DFT results

## Ni3Pd5 in P4/mmm
r²SCAN results
remark: the crystal is unstable
energy to give off solid Ni: -0.11 eV per Ni atom